Crystal  Space group  Case  Theory  Remark  Result
Co2Pt2CuNi  Pmm2  superlattice period 1 + 1  DFT-PBEsol  -  spin polarisation in the vicinity of the Fermi level -58.06 %; highest spin moment of any atom 1.825 Bohr magnetons
SrCaScReO6  F-43m  superlattice period 1 + 1  WC  doubtful  spin polarisation in the vicinity of the Fermi level 14.07 %; highest spin moment of any atom 0.326 Bohr magnetons
Bi2FeRuO6  R3  1 + 1 superlattice  PBE+U  -  spin polarisation in the vicinity of the Fermi level -56.29 %; highest spin moment of any atom 4.084 Bohr magnetons
IrNiPtCu3  P3m1  superlattice period 2 + 2  DFT-PBE  -  spin polarisation in the vicinity of the Fermi level -17.65 %
TmFe2SiGe  I4mm  superlattice period 1 + 1  DFT-PBE  -  spin polarisation in the vicinity of the Fermi level -74.41 %; highest spin moment of any atom 1.397 Bohr magnetons